| formula | system | theory | remark | E(neutral) − E(anion) at the anion's equilibrium geometry [eV] |
|---|---|---|---|---|
| gaseous CF3CH=CF2 | name: 1,1,3,3,3-pentafluoropropene | B2GP-PLYP-D3(BJ)//ωB97X-D3(BJ) | not checked against measurements | 1.63 |
| gaseous (SiF3)2O | name: hexafluorodisiloxane | r²SCAN-D4//ωB97X-D3(BJ) | not checked against measurements; the ion is at best metastable | 2.87 |